DFT results

- diamond-cubic Ge (Fd-3m), As on Ge's site next to interstitial H, at the measured lattice, charge 0: r²SCAN (remark: such values missed their lab check; one k-point can split like atoms by about 0.3 eV) Ge 2p EB(defective) − EB(pristine) in the initial-state picture for an atom 6.2 Å from the defect centre -0.12 eV